Compound, Space group, Case, Functional, Mean distance to the nearest neighbour [Å], Height between the outermost atoms [Å], Mean spacing of the layers [Å]
Bi2CaS4, R-3m, "2D form, N = 2 layers", HSE06+D3, 2.760, 22.64, 12.79